DFT results

rev-vdW-DF2 run on the reaction Mo((CH3)3CN)2Cl2* + Zn* → Mo((CH3)3CN)2Cl* + ZnCl* on Mo(110) precovered with 14.3 Zn per nm², 1.75 nm² cell finished: Mo-Cl bond length in the transition state (breaking bond) = 2.72 Å, Cl-Zn bond length in the transition state (forming bond) = 2.86 Å, transition-state imaginary-mode wavenumber with immobile slab atoms, sign dropped = 14 cm⁻¹, transition-state net Bader charge of the adsorbate = -0.80 e